hexagonal RbSnP in P63mc | r²SCAN+rVV10 | ρ_calc: 4.21 g/cc | energy relative to the most stable decomposition products: -42 meV per atom | atomisation energy per atom: 3.06 eV/atom
tetragonal NaCu2VS4 in P-42m | DFT (r2SCAN) | ρ_calc: 3.01 g/cc | atomisation energy per atom: 4.03 eV/atom
cubic Mg3MnSe4 in P-43m | r²SCAN+rVV10 | ρ_calc: 3.57 g/cc | energy relative to the most stable decomposition products: 33 meV per atom | atomisation energy per atom: 3.77 eV/atom
monoclinic CsNb9Se18 in C2/m | DFT (r2SCAN) | ρ_calc: 4.23 g/cc | atomisation energy per atom: 4.72 eV/atom | electronic density of states at the Fermi level N(E_F): 0.488 per eV per atom
trigonal Sn2(BF4)Cl3 in P31m | vdW-DF2 | ρ_calc: 3.45 g/cc
antiperovskite Cr3GaN in Pm-3m, no spin | DFT (r2SCAN) | ρ_calc: 7.29 g/cc | atomisation energy per atom: 3.73 eV/atom | electronic density of states at the Fermi level N(E_F): 0.991 per eV per atom
monoclinic Li3PH(BH4) in Cm | DFT (r2SCAN) | ρ_calc: 1.06 g/cc | energy relative to the most stable decomposition products: 12 meV per atom | atomisation energy per atom: 3.03 eV/atom
monoclinic Hg2WO4 in P2/c | r²SCAN+rVV10 | ρ_calc: 8.24 g/cc | energy relative to the most stable decomposition products: 86 meV per atom | atomisation energy per atom: 4.47 eV/atom
tetragonal SnI2Cl6 in I4/m | optB86b-vdW | ρ_calc: 3.37 g/cc | energy relative to the most stable decomposition products: 60 meV per atom
Ba2HgBr6 in P31m | r²SCAN+rVV10 | ρ_calc: 5.21 g/cc | atomisation energy per atom: 3.31 eV/atom
trigonal TaNbSe2Cl2 in P3m1 | r²SCAN+D4 | ρ_calc: 6.55 g/cc
orthorhombic Rb2H2TeSe in Pmc21 | r²SCAN+rVV10 | ρ_calc: 3.89 g/cc | energy relative to the most stable decomposition products: 27 meV per atom | atomisation energy per atom: 2.66 eV/atom
monoclinic GeWO4 in P2/c | r²SCAN+D4 | ρ_calc: 6.46 g/cc | energy relative to the most stable decomposition products: 149 meV per atom
hexagonal Rh6PbAs4 in P-6m2 | DFT (r2SCAN) | ρ_calc: 10.78 g/cc | energy relative to the most stable decomposition products: 47 meV per atom | atomisation energy per atom: 4.71 eV/atom | electronic density of states at the Fermi level N(E_F): 0.55 per eV per atom
monoclinic RbCrCl3 in C2/m | r²SCAN+rVV10 | ρ_calc: 3.16 g/cc | atomisation energy per atom: 3.54 eV/atom
monoclinic ScTaO3F2 in C2/c | DFT (r2SCAN) | ρ_calc: 5.61 g/cc | energy relative to the most stable decomposition products: 105 meV per atom | atomisation energy per atom: 6.72 eV/atom
zircon-type LuPO4 in I41/amd | r²SCAN+D4 | ρ_calc: 6.57 g/cc; vs experiment: density 6.5 g/cm³ (single crystal, Ce-activated)
trigonal Tl2PdTe3 in P-3m1 | DFT-PBEsol | ρ_calc: 8.93 g/cc | electronic density of states at the Fermi level N(E_F): 0.47 per eV per atom
monoclinic NiP2 | DFT-PBEsol | ρ_calc: 4.70 g/cc; vs experiment: density 4.576 g/cm³ (x-ray)
TiVH3 in P4/nmm | DFT (r2SCAN) | ρ_calc: 4.59 g/cc | energy relative to the most stable decomposition products: 14 meV per atom | atomisation energy per atom: 3.68 eV/atom | electronic density of states at the Fermi level N(E_F): 0.28 per eV per atom
delafossite CuInO2 in R-3m | DFT (r2SCAN) | ρ_calc: 6.39 g/cc | energy relative to the most stable decomposition products: 18 meV per atom | atomisation energy per atom: 4.32 eV/atom
monoclinic CsTlSb2O4 in C2 | r²SCAN+rVV10 | ρ_calc: 6.00 g/cc | energy relative to the most stable decomposition products: 19 meV per atom | atomisation energy per atom: 3.94 eV/atom
Rb2MgGeCl6 in Pmc21 | r²SCAN+rVV10 | ρ_calc: 3.00 g/cc | atomisation energy per atom: 3.45 eV/atom
Ta3RhH in Ama2 | r²SCAN+rVV10 | ρ_calc: 15.33 g/cc | atomisation energy per atom: 6.85 eV/atom | electronic density of states at the Fermi level N(E_F): 0.875 per eV per atom